At the rev-vdW-DF2 level, TeP2O6F2 (space group P-3) shows an electron band mass of 1.17 m_0.
According to rev-vdW-DF2, V2SeS3H2 (space group Pm) (remark: doubtful) has an electron band mass of 0.90 m_0.
At the vdW-DF level, ZnAlGaSe<sub>4</sub> (space group Imma) (remark: doubtful: the gap is so narrow that the bands may be inverted) shows an electron band mass of 0.04 m_0.
At the DFT (PBEsol) level, LaPbO<sub>2</sub>Cl (space group P2<sub>1</sub>/m) shows an electron band mass of 0.63 m_0.
At the r2SCAN+rVV10 level, a sheet of nickel(II) perrhenate (NiRe<sub>2</sub>O<sub>8</sub>) (space group P-3m1) (2-layer-thick film) (remark: doubtful) shows an electron band mass of 2.93 m_0.
According to DFT (PBEsol), Cs<sub>2</sub>CuAuCl<sub>2</sub>Br<sub>4</sub> (space group I4/mmm) has an electron band mass of 0.28 m_0.
According to r2SCAN meta-GGA, Ca<sub>12</sub>SnSi<sub>3</sub>O<sub>4</sub> (space group Pm) (remark: doubtful: the gap is so narrow that the bands may be inverted) has an electron band mass of 0.06 m_0.
According to DFT (PBEsol), Al<sub>2</sub>GeO<sub>5</sub> (space group Pnnm) has an electron band mass of 0.40 m_0.
According to r2SCAN meta-GGA, Pb<sub>4</sub>Cd<sub>2</sub>Se<sub>5</sub>Te (space group P-3m1) has an electron band mass of 0.17 m_0.
At the r2SCAN meta-GGA level, Cu2AlBSe4 (space group I-4) shows an electron band mass of 0.16 m_0.
At the HSE06 hybrid DFT level, Ag<sub>3</sub>TaSSe<sub>3</sub> (space group R3m) shows an electron band mass of 0.60 m_0.
At the r2SCAN meta-GGA level, Sr<sub>2</sub>AgSbO<sub>6</sub> (space group I4/m) (remark: doubtful) shows an electron band mass of 1.22 m_0.
At the HSE06 hybrid DFT level, Sr<sub>2</sub>Cu<sub>2</sub>SSeF<sub>2</sub> (space group P4mm) shows an electron band mass of 0.31 m_0.
According to r2SCAN+rVV10, a sheet of Mg<sub>2</sub>NiBr<sub>6</sub> (space group C2/m) (2-layer-thick film) has an electron band mass of 2.17 m_0.
At the DFT (PBEsol) level, BaAuSbTe<sub>3</sub> (space group P2<sub>1</sub>/m) (remark: doubtful: the gap is so narrow that the bands may be inverted) shows an electron band mass of 0.20 m_0.
At the r2SCAN meta-GGA level, Fe<sub>4</sub>Si<sub>3</sub>Ge<sub>5</sub> (space group C2) (remark: doubtful) shows an electron band mass of 7.67 m_0.